Calculated properties

At the SevenNet-l3i5 (machine-learned potential) level, Pt2Ni2GeSi in P3m1 shows a formation energy from the elements of -0.44 eV/atom.